reaction Ru(C2H5)Cp(CO)* → Ru(C2H5)(CO)* + (Cp)* on Ru(10-15) / rev-vdW-DF2 (remark: this method puts whole depositions too far uphill) / reaction energy relative to isolated adsorbed species, without coadsorbate interactions: -0.40 eV
the reaction SiHOH* → SiOH* + H* on Mo(321) / optB88-vdW//rev-vdW-DF2 (remark: not checked against measurements) / reaction energy relative to isolated adsorbed species, without coadsorbate interactions: -0.48 eV